compound & theory & remark & result \\
\hline
amorphous Fe61B29Cu10 & r²SCAN & a learned potential made the glass & harmonic heat capacity (100 K) 0.229 J/(g K); harmonic heat capacity (150 K) 0.332 J/(g K); harmonic heat capacity (200 K) 0.399 J/(g K); harmonic heat capacity (250 K) 0.443 J/(g K); harmonic heat capacity (300 K) 0.473 J/(g K); harmonic heat capacity (400 K) 0.509 J/(g K) \\
amorphous B2O3–Al2O3–CaO–Na2O (30.1 mol% B2O3, 23.6 mol% Al2O3, 37.4 mol% CaO, 8.9 mol% Na2O) & r2SCAN with HSE06's shift & a learned potential made the glass & theoretical Tauc gap 6.080 eV; refractive index at 633 nm 1.599 \\
amorphous Ta51Al26Ge23 oxide & r2SCAN+rVV10 & a learned potential made the glass; this method failed its lab check; its conductivities tend to be low & Allen-Feldman thermal conductivity (600 K) 0.797 W/(m K) \\
amorphous In2O3–SnO2–HfO2 (49.3 mol% In2O3, 34.3 mol% SnO2, 16.4 mol% HfO2) & r2SCAN with HSE06's shift & a learned potential made the glass & refractive index at 633 nm 2.098 \\
amorphous Ge28Sb27Te39Se6 (at.%) & r2SCAN+rVV10 & a learned potential made the glass; its conductivities tend to be high & Cahill-Pohl minimum thermal conductivity at 300 K 0.29 W/(m K); Cahill-Pohl minimum thermal conductivity at high temperature 0.29 W/(m K); longitudinal speed of sound 2.49 km/s; transverse speed of sound 1.36 km/s \\
amorphous Si13Sb20Te35Se32 (at.%) & r2SCAN+rVV10 & a learned potential made the glass; this method failed its lab check; its conductivities tend to be low & Allen-Feldman thermal conductivity at 300 K 0.132 W/(m K); thermal diffusivity at 300 K 0.113 mm²/s \\
amorphous Si76Sc19Ti5 oxide & HSE06 & a learned potential made the glass & theoretical gap with tail states 5.156 eV \\
amorphous Ga13Se87 (at.%) & r2SCAN+rVV10 & a learned potential made the glass & density 4.38 g/cm³ \\
amorphous Te50Si25Se25 & r2SCAN+rVV10 & a learned potential made the glass; its conductivities tend to be high & Cahill-Pohl minimum thermal conductivity at 300 K 0.23 W/(m K); Cahill-Pohl minimum thermal conductivity at high temperature 0.24 W/(m K); longitudinal speed of sound 2.14 km/s; transverse speed of sound 1.17 km/s \\
amorphous Mo68Ni18P14 (at.%) & r²SCAN & a learned potential made the glass & harmonic heat capacity (100 K) 0.177 J/(g K); harmonic heat capacity (150 K) 0.232 J/(g K); harmonic heat capacity (200 K) 0.261 J/(g K); harmonic heat capacity (250 K) 0.277 J/(g K); harmonic heat capacity (300 K) 0.286 J/(g K); harmonic heat capacity (400 K) 0.297 J/(g K) \\
amorphous Al2O3–TiO2–HfO2 (41.8 mol% Al2O3, 41.1 mol% TiO2, 17 mol% HfO2) & r2SCAN+rVV10 & a learned potential made the glass & electronic dielectric constant 3.77; static dielectric constant 15.0 \\
amorphous Ge32As20Te20Se28 (at.%) & r2SCAN+rVV10 & a learned potential made the glass & density 4.85 g/cm³ \\
amorphous Sb36Te38Se26 (at.%) & r2SCAN+rVV10 & a learned potential made the glass & harmonic heat capacity (100 K) 0.181 J/(g K); harmonic heat capacity (150 K) 0.201 J/(g K); harmonic heat capacity (200 K) 0.209 J/(g K); harmonic heat capacity (250 K) 0.213 J/(g K); harmonic heat capacity (300 K) 0.216 J/(g K); harmonic heat capacity (400 K) 0.218 J/(g K) \\
amorphous In2O3–Al2O3–SiO2–SnO2 (60.7 mol% In2O3, 17.9 mol% Al2O3, 10.7 mol% SiO2, 10.7 mol% SnO2) & r2SCAN+rVV10 & a learned potential made the glass & harmonic heat capacity (500 K) 0.483 J/(g K); harmonic heat capacity (600 K) 0.499 J/(g K) \\
amorphous SnO2–ZnO–Al2O3 (68.9 mol% SnO2, 21.9 mol% ZnO, 9.3 mol% Al2O3) & r2SCAN+rVV10 & a learned potential made the glass & density 6.02 g/cm³ \\
amorphous TiO2–La2O3 (95.8 mol% TiO2, 4.2 mol% La2O3) & r2SCAN+rVV10 & a learned potential made the glass & mean Born charge (La) 4.59 e; mean Born charge (O) -2.67 e; mean Born charge (Ti) 5.29 e \\